{"compound": "TiHf7C8", "space_group": "C2/m", "system": "neutral vacancy on the carbon sublattice (site 3 of 3), simulation box of 32 atoms", "method": "r2SCAN-L", "average DOS within approximately ±0.4 eV of the Fermi level [states/eV per atom]": 0.163}